DFT results

According to GW (G0W0 from PBE), Rb<sub>2</sub>SbNbO<sub>6</sub> (Fm-3m, no. 225) has a computed electronic band gap of 3.5 eV.